| formula | space group | case | functional | remark | result |
|---|---|---|---|---|---|
| orthorhombic Zn3Cd4Te7 | Imm2 | neutral V_Zn defect (site 3 of 3), supercell size: 28 atoms | DFT (r2SCAN) | doubtful | calculated maximum bandgap in the neighbourhood of the Fermi energy 1.250 eV |
| monoclinic Sr2H3B5O11 | C2 | F_O defect (site 6 of 6), 1 out of 22 | DFT (LDA) | doubtful | total spin magnetic moment of the cell 0.000 Bohr magnetons; largest on-site spin moment 0.000 Bohr magnetons |
| rhombohedral Pt6Ba2BSb | R-3m | neutral V_Pt defect, supercell size: 30 atoms | DFT (PBEsol) | doubtful: it relaxed to a cell whose proportions differ from the given one's by over 8% | density of states within about 0.4 eV of the Fermi energy 0.419 states/eV per atom |
| monoclinic SnWS4 | C2/m | 2D sheet, number of layers: 1 | r2SCAN+D3(BJ) | - | electron work function 6.03 eV |
| monoclinic W2NbS4Te2 | Cm | 2D sheet, number of layers: 1 | HSEsol | - | electron work function 5.61 eV |
| tetragonal CoIr2Mn | I-4m2 | (100) surface, film thickness 5.5 Å | DFT (r2SCAN) | - | density of states within about 0.2 eV of the Fermi energy 0.878 states/eV per atom; spin polarisation near the Fermi level 9.12 %; largest on-site spin moment 3.941 Bohr magnetons |
| tetragonal CuRh3 | I4/mmm | neutral V_Cu defect, 32-atom simulation cell, Cu-rich chemical potentials | DFT (PBEsol) | - | E_f 1.65 eV |
| tetragonal AuPtW | P4/nmm | (110) surface, film thickness 9.8 Å | optB88-vdW | - | density of states within about 0.2 eV of the Fermi energy 0.628 states/eV per atom |
| orthorhombic Ga2Sc5Te | Fmmm | neutral V_Te defect, vs. pure elements, 32 atoms/cell | PET-OMAD-S (machine-learned potential) | - | E_f 4.18 eV |
| tetragonal VNbB | I4/mmm | (001) surface, film thickness 6.5 Å | MGGAC | - | density of states within about 0.2 eV of the Fermi energy 0.647 states/eV per atom |
| orthorhombic VIn2O5 | Cmcm | (001) surface, film thickness 15.4 Å | MACE-MPA-0 (machine-learned potential) | - | γ_surf 0.85 J/m² |
| tetragonal MoWTa6 | I4/mmm | (100) surface, film thickness 9.1 Å | DFT (r2SCAN) | - | calculated energy band gap 0.00 eV |
| trigonal PtAgRbF6 | P312 | neutral O_i defect, vs. pure elements, 27 atoms/cell | DFT (PBEsol) | - | E_f 1.45 eV |
| tetragonal SnMg2SrSi | I4mm | (100) surface, film thickness 4.6 Å | r2SCAN+D3(BJ)-ATM+SOC | - | electron work function 3.12 eV |
| Cu2Ba3O5 | - | film, in (010) orientation,, ~8 Å thick, indexed on the ordered crystal's axes | DFT (PBEsol) | - | density of states within about 0.2 eV of the Fermi energy 0.706 states/eV per atom |
| orthorhombic GaMnB | Cmmm | (110) surface, film thickness 8.3 Å | CHGNet 0.3.0 (machine-learned potential) | - | γ_surf 1.25 J/m² |
| orthorhombic FeHfP | Pnma | - | hybrid DFT (HSE06) | - | calculated energy band gap 0.00 eV |
| Ca2Cu3Ga | P63/mmc | (10-10) surface, 9.2 Å film | DFT (r2SCAN) | - | electron work function 2.47 eV |
| cubic CuKF3 | - | neutral V_Cu defect, vs. pure elements, 40 atoms/cell | DFT (LDA) | doubtful: it includes the strain energy of another functional's geometry | E_f 2.17 eV |
| CsMnVCl6 | P312 | - | DFT (r2SCAN) | - | lattice parameter a 6.398 Å; c 7.866 Å |
| LaCuO3 | R-3c | - | PBEsol+DMFT | - | maximum PM-phase persistent d-shell moment 0.110 Bohr magnetons; largest instantaneous d-shell moment m_inst 0.941 Bohr magnetons |
| monoclinic Zr3Hf5N2 | C2/c | - | DFT (PBEsol) | - | density of states within about 0.4 eV of the Fermi energy 0.862 states/eV per atom |
| cubic Mo3Ti | Fm-3m | (110) surface, film thickness 8.8 Å | hybrid DFT (HSE06) | - | electron work function 4.54 eV |
| trigonal Ti2NbSr3O9 | P-3m1 | Cl_O defect (next to 2 Ti), 1 out of 27 | DFT (PBEsol) | - | energy of substitution 3.52 eV |
| Ca3Ga2Ge2 | Immm | (010) surface, 6.7 Å film | MACE-MPA-0 (machine-learned potential) | - | γ_surf 0.81 J/m² |
| V2Ni13 | P-1 | (001) surface, 12.3 Å film | MEAM (force field) | - | γ_surf 2.20 J/m² |
| trigonal W2InRbO8 | P-3m1 | P_O defect (1-fold site), with 12.5% phosphorus | DFT (LDA) | - | total spin magnetic moment of the cell 1 Bohr magnetons; largest on-site spin moment 0.268 Bohr magnetons |
| tetragonal PbSr4Se5 | I4/m | (100) surface, film thickness 4.9 Å | DFT (r2SCAN) | - | calculated lowest direct bandgap 1.206 eV |
| tetragonal Al3CuRu2 | P4/mmm | - | DFT (PBEsol) | - | density of states within about 0.2 eV of the Fermi energy 0.371 states/eV per atom; shear modulus (VRH average) 102.9 GPa; Young's modulus (Voigt–Reuss–Hill average) 259.7 GPa; C11 294.8 GPa; C12 133.7 GPa; C13 114.7 GPa |
| In2Ga2AsSb3 | P3m1 | Te substituting for As, 1 in 4 | DFT (r2SCAN) | doubtful | total spin magnetic moment of the cell 0.444 Bohr magnetons; largest on-site spin moment 0.078 Bohr magnetons |
| monoclinic SnCa2GeTe4 | P2/m | - | DFT (r2SCAN) | - | calculated maximum bandgap in the neighbourhood of the Fermi energy 1.345 eV; calculated energy separation between the highest filled and lowest empty states 1.345 eV |
| tetragonal YBaAs | I4/mmm | - | MACE-MPA-0 (machine-learned potential) | - | V/N 32.2 Å3/atom |